Computed values

the reaction Ru(C6H6)(tmm)* → Ru(C6H6)* + tmm* on Ru(0001) precovered with 7.5 NH per nm² (1.59 nm² cell, tmm: trimethylenemethane) was studied in optB88-vdW//rev-vdW-DF2 (remark: the same calculation in rev-vdW-DF2 missed its lab check on clean surfaces' barriers; the layer has a lower arrangement that the search missed; the barrier may be too high, as the path starts above the reactants' lowest state; the clean surface's value is doubtful; it binds differently on the clean surface), where its change in transition-state energy from the clean surface, with both energies relative to the gas equals 1.06 eV.
Within r²SCAN+rVV10//rev-vdW-DF2, the elementary step Rh(hfac)(CO)₂* → Rh(CF₃C(O)CC(CF₃)O)(CO)₂* + H* on Al-precovered Rh(111) (11.4 Al/nm²) (1.57 nm² cell, hfac: hexafluoroacetylacetonate) (remark: the same calculation in rev-vdW-DF2 missed its lab check on clean surfaces' barriers; the layer has a lower arrangement that the search missed; the surface itself rearranges; the layer rearranges into a higher form than its reference, and a lower one may exist; the search may have missed a lower arrangement of the layer; the slab's lower magnetic state isn't used; it binds differently on the clean surface) is found to have a change in transition-state energy from the clean surface, with both energies relative to the gas of -1.01 eV.
the reaction Mo(CH2CHCH2)Cp(CO)2* + O* → Mo(CH2CHCH2)(CO)2* + cyclo[CH(O)CHCHCHCH]* on Mo(321) precovered with 10.8 O per nm² (supercell area of 1.67 nm²) was studied in optB88-vdW//rev-vdW-DF2 (remark: the same calculation in rev-vdW-DF2 missed its lab check on clean surfaces' barriers; the barrier may be far too high, as the path may not begin at the reactant's lowest pose; the clean surface was searched harder than the layer; only an estimate, as no saddle converged; it binds differently on the clean surface; the clean surface's cell may differ in width; the clean surface's value is doubtful), where its change in transition-state energy from the clean surface, with both energies relative to the gas equals 5.62 eV.
the reaction Ir(MeCp)(cod)* → Ir(cyclo[C(CH2)CHCHCHCH])(cod)* + H* on Ir(211) precovered with 7.7 CO per nm² (1.82 nm² cell, cod: 1,5-cyclooctadiene) was studied in RPBE//rev-vdW-DF2 (remark: it binds differently on the clean surface), where its change in transition-state energy from the clean surface, with both energies relative to the gas equals 2.63 eV.